First-principles data

Crystal  System  Theory  Remark  ⁶⁷Zn C_Q [MHz]  Asymmetry parameter of the nuclear quadrupole interaction
low-density non-crystalline InGaZnO₄ (mass density 5.24 g/cm³)  Zn atom (bonded to 4 O; 3.63 Å from the defect) at an O vacancy holding one H (charge +1; as H on metal; the missing O was bonded to 1 In, 1 Ga and 1 Zn; nearest metals Ga at 1.5 Å, Zn at 2.4 Å, In at 3.3 Å, Zn at 3.4 Å and Zn at 3.4 Å)  r²SCAN  such values missed their lab check; a learned potential made the glass  39.2  0.43